{"formula": "Ni3Nb", "sg": "P63/mmc, hexagonal", "xc": "GGA-PBEsol", "density of states within about 0.4 eV of the Fermi level [states/eV per atom]": 0.597}
{"formula": "Al2Ir", "sg": "Fm-3m, cubic", "xc": "DFT-LDA", "volume [Å³ per atom]": 16.3}
{"formula": "Fe3Pt4Ni", "sg": "I4/mmm", "xc": "GGA-PBEsol", "bulk modulus [GPa]": 236}
{"formula": "TaNbMo8", "sg": "P4/m", "case": "1 + 1 superlattice", "xc": "r²SCAN", "density of states within about 0.4 eV of the Fermi level [states/eV per atom]": 0.495}